[r2SCAN+D3(BJ)] K2 Rb2 S4 Se1 (space group Cmm2, no. 35) (remark: doubtful: it includes the strain energy of another functional's geometry): ΔH_mix relative to Rb4SeS4 (P-43m) and K4SeS4 (P-43m) = 3.787 meV per atom
[DFT-PBE] corundum-type indium oxide (space group R-3c, no. 167), (10-11)-oriented surface, 9.2 Å film: CBM depth below vacuum = 5.71 eV; vs experiment: In2O3 (Ia-3): electron affinity = 4.5 eV
[PW91] platinum silicide, (100) thin film, about 11 Å thick: WF = 4.97 eV
[SevenNet-0 (machine-learned potential)] Ni3 Pt1 (space group C2/m, no. 12), (100)-oriented surface, 12.7 Å film: specific surface energy = 1.67 J/m²
[DFT-PBEsol] CoAl (space group R-3m), (10-10) surface, 3.9 Å film: DOS near EF (about ±0.2 eV) = 1.044 states/eV per atom, near-EF spin polarization = -48.35 %, largest local magnetic moment (spin contribution) = 1.329 μ_B
[DFT-r2SCAN] zinc-blende aluminum phosphide, (110)-oriented surface, 17.4 Å film: average nearest-neighbor distance = 2.353 Å, slab thickness between the outermost nuclei = 15.84 Å, minimum interatomic distance = 2.314 Å
[DFT-PBE] Au1 Cu3 O1 S1 (space group R3m, no. 160): unit-cell parameter a = 6.564 Å, unit cell dimension c = 8.484 Å
[DFT-PBE] Ba3 Cs4 Na5 (space group Amm2, no. 38) (remark: doubtful: it includes the strain energy of another functional's geometry): E_f = 0.12 eV atom⁻¹
[r2SCAN+D3(BJ)-ATM] Sc3In2Ga3BAl3N12 (space group P3): hole effective mass mh* harmonically averaged over directions = 0.787 m₀, ΔH_mix relative to Sc3Ga5BAl3N12 (P31m) and Sc3In5BAl3N12 (P31m) = -15.62 meV per atom
[revPBE] Al4 Ni1 Rh1 Ru2 (space group R-3m, no. 166): DOS near EF (about ±0.4 eV) = 0.222 states/eV per atom
[DFT-PBE] HfSnSe4 (space group P2/m), sheet, 3 layers: WF = 5.81 eV
[WC] Hg1 Se1 Te1 Zn1 (space group R3m, no. 160), neutral Te_Se, 28-atom cell, from the pure elements (remark: doubtful: it includes the strain energy of another functional's geometry): defect formation energy = 0.50 eV
[DFT (LDA)] molybdenum mononitride (space group P31c, no. 159): DOS near EF (about ±0.4 eV) = 0.394 states/eV per atom
[DFT-PBE] NiAs-type titanium monosulfide, (10-10)-oriented surface, 11.3 Å film: specific surface energy = 1.03 J/m²
[DFT-PBE] As1 Ga1 I1 Li1 (space group R3m, no. 160) (remark: without LO-TO splitting): top zone-centre optical mode = 359 1/cm
[DFT (LDA)] SrCu2Ge2 (space group I4/mmm), neutral Cu vacancy, 25-atom cell: DOS near EF (about ±0.4 eV) = 0.364 states/eV per atom